Relaxed structures from a DFT study of the aqueous cleavage of the Si-O bond of Si(CH3)(OH)2-OSiH3 (a cluster model of a low-k organosilicate) by HF2⁻; no further explicit waters

They can include metastable forms and fragments. Learned potentials proposed many of the starting structures.

The reactants' complex (1 C, 2 F, 9 H, 3 O and 2 Si atoms, charge -1, singlet), relaxed in B3LYP-D4 in a continuum of water:
17
pbc="F F F"
C -1.594 -1.978 0.407
Si -0.357 -0.616 0.41
O -1.1 0.806 0.782
O 0.838 -0.969 1.481
O 0.33 -0.465 -1.085
Si 0.433 0.516 -2.399
F 2.371 1.169 1.863
F 0.696 2.656 1.418
H -2.05 -2.099 1.402
H -1.118 -2.931 0.126
H -2.396 -1.769 -0.319
H -0.516 1.571 1.012
H 1.495 -0.253 1.664
H 1.339 -0.127 -3.38
H 0.978 1.842 -2.018
H -0.905 0.703 -3.014
H 1.558 1.943 1.651

The products' complex (1 C, 2 F, 9 H, 3 O and 2 Si atoms, charge -1, singlet), relaxed in B3LYP-D4 in a continuum of water:
17
pbc="F F F"
C 2.95 -0.954 1.184
Si 1.403 -0.131 0.633
O 0.55 -1.104 -0.368
O 0.528 0.422 1.884
O -1.978 -0.211 -0.697
Si -2.469 0.661 -2.007
F 1.839 1.173 -0.258
F -1.925 0.797 1.54
H 2.721 -1.853 1.777
H 3.549 -0.271 1.808
H 3.561 -1.255 0.318
H -0.387 -0.846 -0.57
H -0.471 0.595 1.775
H -2.207 -0.164 -3.21
H -1.72 1.941 -2.119
H -3.92 0.976 -1.933
H -2.022 0.226 0.243

An intermediate (1 C, 2 F, 9 H, 3 O and 2 Si atoms, charge -1, singlet), relaxed in B3LYP-D4 in a continuum of water:
17
pbc="F F F"
C 0.158 1.949 0.125
Si 0.472 0.137 0.481
O 1.514 -0.419 1.689
O -0.865 0.075 1.715
O -0.308 -1.016 -0.467
Si 0.067 -1.695 -1.914
F 1.844 0.13 -0.652
F -3.104 0.578 1.08
H 0.986 2.55 0.538
H 0.146 2.13 -0.962
H -0.78 2.327 0.555
H 2.413 -0.558 1.36
H -0.884 -0.753 2.218
H 0.224 -0.681 -2.988
H 1.296 -2.526 -1.85
H -1.067 -2.581 -2.28
H -2.113 0.353 1.352
